First-principles data

Crystal; Symmetry; Case; Functional; Remark; Result
gallium mononitride; -; fluorine–fluorine complex (F_N–F_N), charge +1, spin 1/2, about C1 symmetry, nucleus: Ga with 3 N at 1.97 to 1.99 Å and 1 Ga at 2.51 Å, 3.13 Å from the atom with the most spin; HSE06 hybrid DFT; "this charge is never the stable one; the sign means little, as η is near 1"; "quadrupole coupling eQVzz/h of ⁶⁹Ga 20.3 MHz; field-gradient asymmetry η 0.96"
beta-Ga2O3; C2/m; Mn on Ga's site, charge -1, spin 5/2, on the Ga site with 6 O at a mean 2.00 Å, about Cs symmetry, nucleus: Ga with 4 O at 1.80 to 1.87 Å, 3.27 Å from the atom with the most spin, mean of 2 alike; r2SCAN on HSE06 geometries; -; "quadrupole coupling eQVzz/h of ⁶⁹Ga -19.1 MHz; net spin on the atom (in its Voronoi cell) 0.005 electrons"